Calculated properties

crystal & case & functional & remark & shortest C-H bond distance [angstrom] & maximum bond distance r_max(C–H) [angstrom] & length of the C–N bond [angstrom] & height relative to the topmost heavy atom of the surface before adsorption [angstrom] \\
\hline
surface of dried amorphous SiO2, with exposed Si atoms under strain and 1.4 free OH per square nanometre & C atom (in C3H8N; bonded to 3 H and N) of reacted Zr(NEtMe)4 (split into C9H24N3Zr (on O and Si) and C3H8N (on Si)), at a coverage of 0.69/nm² & r2SCAN+rVV10 & one small patch, and a learned potential made the glass; the surface is metastable, as it has a lower form; other products may be lower & 1.09 & 1.10 & 1.46 & -0.9 \\